Simulation summary

Ba4BO7 (P1), middle pair
functional: LC-ωPBE
remark: doubtful
calculated largest Eg near the Fermi energy: 4.969 eV

Ni2PtFe6Mn (P4mm), Co_Fe (next to 4 Fe and 8 Ni), 16.7% Co
functional: PBEsol+DMFT
max. long-lived d moment (PM state): 3.215 Bohr magnetons
largest unscreened (instantaneous) d-shell local moment: 3.480 Bohr magnetons